Task: estimate the LDA result for CrGe2 in Pnma.
Answer: N(E) within ~0.4 eV of EF 0.327 states/eV per atom